Computed values

Crystal; Theory; Remark; Surface reaction energy ΔE, each adsorbate in its own cell [eV]
breakdown of SiI2CH3 already adsorbed on copper (111) into CH3* and SiI2*; rev-vdW-DF2; not checked against measurements; 0.10
dissociation of adsorbed CH2CHN into adsorbed CHCHN and H on the Al/Ni-terminated NiAl(110) surface; optB88-vdW//rev-vdW-DF2; not checked against measurements; 0.31